## hcp Ru(0001) / 12.3 S atoms nm⁻² / hcp Ru(0001), layers listed bottom to top, close-packed directions aligned
r2SCAN meta-GGA results
remark: an idealized interface
average QTAIM (Bader) charge of the interlayer S atoms: -0.45 e
minimum S-Ru distance: 2.24 angstrom